Simulation summary

## reaction Mo(CH2CHCH2)Cp(CO)2(g) + 18 H2O(g) → Mo(s) + 10 CO2(g) + 23 H2(g)
optB88-vdW//rev-vdW-DF2 results
remark: this method missed its lab check, putting depositions too far uphill
reaction energy (electronic): 6.50 eV
Δ$_r$G at 200 °C, p$_i$ = 1 bar for every gas: -4.50 eV
Δ$_r$G at 300 °C, p$_i$ = 1 bar for every gas: -5.96 eV
Δ$_r$G at 400 °C, p$_i$ = 1 bar for every gas: -7.48 eV

## the reaction Ru(CH2CHCHCH2)(CO)3(g) + 3 CH3OH(g) → Ru(s) + CH2CHCHCH2(g) + 6 HCHO(g)
rev-vdW-DF2 results
remark: this method missed its lab check, putting depositions too far uphill
reaction energy (electronic): 5.02 eV
Δ$_r$G at 200 °C, p$_i$ = 1 bar for every gas: 2.40 eV
Δ$_r$G at 300 °C, p$_i$ = 1 bar for every gas: 1.96 eV
Δ$_r$G at 400 °C, p$_i$ = 1 bar for every gas: 1.52 eV

## the reaction Rh(EtCp)(chd)(g) + 9/2 CH3CH(CH3)OH(g) → Rh(s) + 9/2 CH3C(CH3)O(g) + 13/2 C2H4(g), chd: 1,3-cyclohexadiene
r2SCAN+rVV10//rev-vdW-DF2 results
remark: this method missed its lab check, putting depositions too far uphill
reaction energy (electronic): 5.46 eV
Δ$_r$G at 200 °C, p$_i$ = 1 bar for every gas: -0.07 eV
Δ$_r$G at 300 °C, p$_i$ = 1 bar for every gas: -1.09 eV
Δ$_r$G at 400 °C, p$_i$ = 1 bar for every gas: -2.09 eV